Computed values

Within LAK ΔSCF on r2SCAN geometries, an O atom (neighbours Zn at 1.95 Å (which has 4 O), Zn at 1.97 Å (4 O), In at 2.14 Å (6 O), In at 2.28 Å (6 O)) in a-InGaZnO4 (pristine, quenched model 2) (remark: not checked against measurements; a learned potential made the glass) is found to have a core-level O 1s binding-energy shift (relative to its element's mean in the defect-free film) of -0.44 eV.
the aqueous equilibrium [Cu(H2O)4]⁺ + C4H4NO2⁻ ⇌ [Cu(C4H4NO2)(H2O)] + 3 H2O (ligand, in any protonation state: succinimidate) was studied in LC-ωPBE-D3(BJ)/SMD//B3LYP-D4 with no outer waters (remark: the same calculation in ωB97M-V/SMD missed its lab check; the method's mean absolute error on like measurements is 8.8 log units), where its log10 of the binding constant at 25 °C equals 14.5.
aqueous [Al(H3SiO4)(H2O)5]²⁺ (octahedral, singlet, ligand bound by 1 O, protonated at O ×3; ligand, in any protonation state: silicate) was studied in B3LYP-D4/C-PCM with no outer waters, where its highest harmonic wavenumber equals 3808 cm-1.
Within HSE06 on r2SCAN geometries, an In atom (neighbours O at 2.08, 2.16, 2.17, 2.21 and 2.26 Å; H at 1.98 Å; nearest metal In at 3.30 Å; 1.98 Å from the defect) at an O vacancy holding one H (charge +1; as H on metal; the missing O was bonded to 3 In; nearest metals In at 2.0 Å, In at 2.2 Å, In at 2.5 Å, In at 3.2 Å and In at 3.7 Å) in amorphous In2O3 (remark: such values missed their lab check, which had only other elements; a learned potential made the glass) is found to have a quadrupole coupling C_Q of ¹¹⁵In of 170 MHz and a field-gradient asymmetry η of 0.60.
Within DD-r2SCAN, interstitial fluorine next to interstitial hydrogen (F_i–H_i) in alpha-quartz O2Si (spin magnetic moments of 1 and 0 μB in charge states +1 and 0, respectively, metastable in charge state +1) (remark: such values missed their lab check) is found to have an effective phonon energy (charge +1, along the +1/0 configuration coordinate) of 31 meV, a relaxation energy (charge 0, from the geometry of charge +1) of 2.14 eV, a Huang Rhys factor (charge 0, from the geometry of charge +1) of 45, an effective phonon energy (charge 0, along the +1/0 configuration coordinate) of 43 meV and an emission width at 0 K (electron capture at charge +1) of 0.77 eV.
A C atom (bonded to 3 H and C; C-C 1.48 Å) of intact adsorbed acetone on bare α-Al2O3(0001) (coverage 0.73 per nm²) was studied in HSE06 ΔSCF on r2SCAN+rVV10 geometries, where its core-level C 1s binding energy (from the vacuum level of the adsorbate-free surface, calibrated to one measured line) equals 290.98 eV.
A free-standing 0.79 nm diameter [0001] nanowire of Pd2Si (P-62m) (12 atoms per repeat, as Pd8Si4) was studied in RPBE on rescaled r2SCAN geometries, where its density of states at the Fermi level equals 0.434 states/(eV atom).
polar orthorhombic (Pca21) Hf0.5Zr0.5O2 with Ti on 6.25% of the cation sites ((001) film at -2% biaxial strain, one quasi-random Hf15Zr15Ti2O64 cell, uniform polarization reversal with oxygen crossing the cation planes, through Pbcm) was studied in DFT-LDA (remark: not checked against measurements), where its energy of the reversed state relative to the start, with the dopants left in place equals 0.3 meV per formula unit and its spontaneous polarization (half the charge switched along c) equals 66.0 μC/cm².
substitutional F at the O site in a-InGaZnO with In:Ga:Zn = 4:2:3 (O site originally coordinated by Ga (1.83 Å), Zn (2.03 Å) and In (2.18 Å)) was studied in r2SCAN meta-GGA (remark: a learned potential made the glass; not checked against measurements; one site in one model), where its reaction energy of filling the O vacancy (negative if favourable) (from ½F2, charge 0 when empty and +1 when filled, Fermi level at the conduction band minimum) equals -5.28 eV and its reaction energy of filling the O vacancy (negative if favourable) (from ½F2, charge +2 when empty and +1 when filled, Fermi level at the conduction band minimum) equals -4.92 eV.
the reaction IrCl(CO)3(g) → Ir(s) + 1/2 Cl2(g) + 3 CO(g) was studied in rev-vdW-DF2 (remark: this method missed its lab check, putting depositions too far uphill), where its electronic reaction energy equals 2.79 eV, its reaction free energy with each gas at 1 bar (200 °C) equals 1.04 eV, its reaction free energy with each gas at 1 bar (300 °C) equals 0.71 eV and its reaction free energy with each gas at 1 bar (400 °C) equals 0.38 eV.
4H-SiC (P63mc) doped with 7.6×10²⁰ cm⁻³ Ga (1.56% of the Si sublattice) (charge-neutral periodic doping, hexagonal site bonded to 4 carbon atoms, cell fixed to the undoped r2SCAN lattice, dopant site symmetry 3m, no spin-orbit interaction) was studied in TASK on r2SCAN geometries (remark: the same calculation in HSE06 missed its lab check; another form is close in energy, and other methods may prefer it), where its calculated change in the band gap on doping (between the host-like band edges) equals -0.042 eV.
Within r2SCAN meta-GGA, β-Ga2O3 (C2/m) with Si on 8.33% of the Ga sites (3.2×10²¹ cm⁻³) (periodic array of neutral dopants, site beside 4 O, at the undoped r2SCAN lattice, no spin-orbit coupling) (remark: not checked against measurements) is found to have a band velocity relative to the undoped band's (corrected for the array's band folding, at the Fermi surface) of 0.98, a spectral weight kept by the unfolded band (at the Fermi surface) of 95 %, a share of the band on Si (at the Fermi surface) of 1.6 % and a share of the band on the replaced atom before doping (at the Fermi surface) of 3.6 %.
Within HSE06 hybrid DFT, an oxygen divacancy (VO–VO) in N2OSi2 (Cmc21) (charge -1, spin 1/2, about Cs symmetry, nucleus: Si with 1 O at 1.64 Å and 3 N at 1.72 to 1.74 Å, 3.07 Å from the atom with the most spin, mean of 2 alike) is found to have a net spin on the atom (in its Voronoi cell) of 0.002 electrons, a net s spin on the atom (in its PAW sphere) of 0.002 electrons and a net p spin on the atom (in its PAW sphere) of 0.001 electrons.
the surface reaction Ir(CH3C(O)CHC(CH2)O)(CO)2(ads) → Ir(CO)2(ads) + CH3C(O)CHC(CH2)O(ads) on IrAl(110) with mixed Al/Ir termination was studied in RPBE//rev-vdW-DF2, where its activation barrier from the adsorbed reactant equals 0.80 eV.
Within r2SCAN meta-GGA, an O atom (bonded to 2 In and 2 Zn; 3.44 Å from the defect) at interstitial H (charge +1; as a hydroxyl; nearest metals Ga at 2.3 Å, Zn at 2.5 Å, In at 2.5 Å, Ga at 2.6 Å and Zn at 2.9 Å) in amorphous indium gallium zinc oxide with an atomic ratio of In:Ga:Zn = 2:1:2 (remark: not checked against measurements; a learned potential made the glass; without the cell's charged background, about 0.2 eV higher per unit of positive charge; with the core hole its sign may differ) is found to have an initial-state O 1s binding-energy shift (relative to its element's mean in the defect-free film) of 0.43 eV and an initial-state O 1s binding-energy shift (relative to the same atom without the defect) of 0.25 eV.
The band of the N-H stretch of hydrogen-bonded NH2 bonded to two Si (2 modes per cell) at the reacting site after the step N-MoF5* + N2H4 → N-MoF4(NHNH2)* + HF (earlier: MoF6 binds at N-H and loses F as HF; one surface proton had also moved) on NH2/NH-terminated β-Si3N4(0001) (6.0 NH2 nm⁻², 6.0 NH nm⁻²) (1.5 nm² supercell) was studied in DFT (PBEsol) (remark: the product may have lower forms), where its mean length of the stretching bonds equals 1.065 Å.
Within B3LYP-D4/C-PCM with no outer waters, the aqueous species TiF3(OH)2⁻ (trig. bipyramidal, 2S + 1 = 1) is found to have a shortest bond length from Ti to F of 1.842 Å, a longest bond length from Ti to F of 1.873 Å and a bond length from Ti to hydroxide of 1.854 Å.
Ru (P63/mmc) (biaxial tension, ε_xx = ε_yy, σ_zz = 0, z ⊥ (10-10)) was studied in r2SCAN meta-GGA (remark: past the first instability in r2SCAN), where its lowest phonon frequency (over a small supercell's wavevectors without the translations, negative if imaginary, at 6% biaxial strain) equals -1.38 THz, its lowest phonon frequency (over a small supercell's wavevectors without the translations, negative if imaginary, at 8% biaxial strain) equals -3.09 THz and its lowest phonon frequency (over a small supercell's wavevectors without the translations, negative if imaginary, at 12% biaxial strain) equals -4.60 THz.
Within r2SCAN meta-GGA, an In atom (neighbours O at 2.07, 2.13, 2.16, 2.29, 2.34, 2.35 and 2.63 Å; nearest metal In at 3.20 Å; 5.88 Å from the defect) at an O vacancy (charge +1; the missing O was bonded to 2 In, 1 Ga and 1 Zn; nearest metals Zn at 1.6 Å, In at 1.9 Å, In at 2.4 Å, Ga at 2.6 Å and Ga at 3.7 Å) in amorphous indium gallium zinc oxide with an atomic ratio of In:Ga:Zn = 2:3:1 (remark: a learned potential made the glass; it may ionize in a larger cell; this form is never the stable one in HSE06) is found to have a net s spin on the atom (in its PAW sphere) of 0.003 electrons, a net p spin on the atom (in its PAW sphere) of 0.001 electrons and a net d spin on the atom (in its PAW sphere) of 0.000 electrons.
Interstitial Li at the intrinsic stacking fault on (111) in CSi (F-43m) (net charge +1, measured from its minimum-energy bulk position on whichever side of the polar fault is lower in energy) was studied in r2SCAN (VASP) (remark: not checked against measurements; uncertain by about 0.01 eV from the potential step across the fault), where its site energy (1.1 Å from the fault's middle towards the anion face, beside 3 C) equals 0.362 eV, its site energy (1.4 Å from the fault's middle towards the cation face, beside 3 C) equals 0.241 eV, its site energy (3.5 Å from the fault's middle towards the cation face, beside 4 Si and 6 C) equals 1.408 eV, its site energy (3.5 Å from the fault's middle towards the anion face, beside 4 C) equals 0.234 eV, its site energy (4.1 Å from the fault's middle towards the cation face, beside 4 C) equals 0.002 eV and its site energy (4.1 Å from the fault's middle towards the anion face, beside 4 Si and 6 C) equals 1.645 eV.
(0001)-oriented wurtzite Al0.67Sc0.33N between shorted (110)-oriented iridium electrodes (t = 8 cation layers, ordered zigzag chains of minority cations, fcc Ir strained to film, monodomain, abrupt interfaces, layers numbered along +P) was studied in r2SCAN+rVV10 (remark: not checked against measurements), where its density of states at the Fermi level in cation plane 1 equals 0.042 per eV per cation, its density of states at the Fermi level in cation plane 2 equals 0.0051 per eV per cation, its density of states at the Fermi level in cation plane 3 equals 0.00047 per eV per cation, its density of states at the Fermi level in cation plane 4 equals 0.00014 per eV per cation, its density of states at the Fermi level in cation plane 5 equals 0.00027 per eV per cation and its density of states at the Fermi level in cation plane 6 equals 0.0013 per eV per cation.
Within r2SCAN+rVV10, the reaction SiH2Cl2(g) → SiHCl2* + H* (dissociative adsorption) at the two atoms of one dimer (bare Si and bare Si) on otherwise hydrogen-covered silicon (001)-(2×1) surface (surface cell area 2.36 nm²) is found to have a zero-point correction to the activation barrier (from the adsorbed state) of -0.01 eV, a zero-point correction to the transition-state energy (relative to the separated reactants) of -0.01 eV, a zero-point correction to the adsorption energy before reaction of 0.00 eV and a zero-point correction to the reaction energy (from the separated reactants to the product) of 0.02 eV.
the gas-phase reaction GaBr3(NCMe) → GaBr3 + MeCN (NCMe: acetonitrile) was studied in a collision-limit estimate on r2SCAN-D4//PBE0-D3(BJ) (remark: not checked against measurements), where its log10 of an upper bound on the high-pressure rate constant in s⁻¹ (200 °C) equals 8.6, its log10 of an upper bound on the high-pressure rate constant in s⁻¹ (300 °C) equals 10.2 and its log10 of an upper bound on the high-pressure rate constant in s⁻¹ (400 °C) equals 11.2.
Within ωB97M-V/SMD//B3LYP-D4, the cleavage of the Sc–N bond by aqueous OH⁻ in the Sc(OH)2(H2O)-NHSc(OH)2(H2O) cluster model of ScN (explicit solvation by 3 extra waters, 1 molar etchant, hydrolytic mechanism) (remark: this method missed its lab check; the metal has fewer neighbors than in many solids, so may react far more easily than its film; the metal may hold too few waters; ωB97M-V's barriers on metals are below measured ones; forms with a further bridge, which can be much lower, were left out) is found to have a Gibbs energy barrier at 25 °C (largest rise from the reactants or any minimum reached first) of 44.0 kJ/mol and a log10 of the Eyring rate per bond in s⁻¹ (25 °C, 1 mol/L of etchant) of 5.1.
Within scalar-relativistic LDA, the Re + Bi system (two neutral atoms in free space) (lowest-lying state found, measured from the free-atom dissociation limit) (remark: not checked against measurements) is found to have an interaction energy (1 Å apart) of 361.9 eV and an interaction energy (1.1 Å apart) of 231.6 eV.
Within DFT-LDA, rutile TiO2 with 2 Ge for Ti in 8 formula units (one quasi-random cell, stress-free, space group Imm2, the ideal rutile cell's axes a ≤ b) (remark: not checked against measurements) is found to have a lattice constant a of 4.509 Å, a lattice constant b of 4.509 Å, a lattice constant c of 2.915 Å and a volume per formula unit of 29.63 Å³.
Within r2SCAN meta-GGA, an O atom (bonded to 1 In and 3 Zn; 3.94 Å from the defect) at interstitial H (charge +1; as a hydroxyl; nearest metals Zn at 2.3 Å, In at 2.3 Å, Zn at 2.4 Å, Ga at 2.7 Å and Zn at 3.0 Å) in amorphous indium gallium zinc oxide with an atomic ratio of In:Ga:Zn = 2:1:3 (remark: not checked against measurements; a learned potential made the glass; without the cell's charged background, about 0.2 eV higher per unit of positive charge; with the core hole its sign may differ) is found to have an initial-state O 1s binding-energy shift (relative to its element's mean in the defect-free film) of -0.54 eV and an initial-state O 1s binding-energy shift (relative to the same atom without the defect) of 0.18 eV.
Within rev-vdW-DF2, AlH2F/CoAl(110) with mixed Al/Co termination is found to have a zero-point energy change on adsorption of 0.01 eV, a net Bader charge on the adsorbate of 0.36 e, a work function change on adsorption (one adsorbate per 0.91 nm²) of 0.33 eV and a highest harmonic wavenumber of the adsorbate of 1773 cm-1.
the dissociation of adsorbed RuCl(CO)2 into adsorbed Ru(CO)2 and adsorbed Cl on the Ru/Si-terminated (110) surface of CsCl-type RuSi was studied in rev-vdW-DF2 (remark: the saddle is mainly another motion than the bond's breaking), where its Ru-Cl distance in the transition state (breaking bond) equals 3.82 Å, its magnitude of the transition state's imaginary frequency (rigid slab) equals 27 cm-1, its net Bader charge on the adsorbate in the transition state equals -1.26 e and its zero-point correction to the forward barrier equals -0.03 eV.
Within RPBE ΔSCF on r2SCAN+rVV10 geometries, a Br atom (bonded to 2 Ni and Al of the surface) of reacted SiBr4 (split into Br3Si (on Al and Ni) and Br (on Al and Ni)) on bare NiAl(110) (coverage 1.08 per nm²) (remark: its lab check passed, but had no case like this; other products may be lower) is found to have a core-level Br 3d5/2 binding energy (from the Fermi level, calibrated to one measured line) of 69.34 eV.
Within LAK on r2SCAN geometries, an O atom (bonded to 3 In and 1 Ga; 3.15 Å from the defect) at interstitial H (charge -1; as a hydroxyl; nearest metals Ga at 2.3 Å, In at 2.7 Å, In at 2.7 Å, Zn at 3.1 Å and In at 3.2 Å) in amorphous indium gallium zinc oxide with an atomic ratio of In:Ga:Zn = 3:1:2 (remark: such values missed their lab check; a learned potential made the glass; metals trap two of the electrons, and in HSE06 such forms are almost never as stable as charge +1; includes a lasting rearrangement of the glass) is found to have a quadrupole coupling C_Q of ¹⁷O of 3.38 MHz.
Within HSE06-D3(BJ)//r2SCAN+rVV10, the reaction CuI* + Cl* + HI(g) → CuI2* + HCl(g) at a top Cu atom (originally bonded to 4 Cl) on CuCl2 (001) (surface unit cell of 1.67 nm²) (remark: not checked against measurements; a lower magnetic state may exist; its electronic state is in doubt) is found to have a reaction energy of the ligand's uptake of -0.29 eV.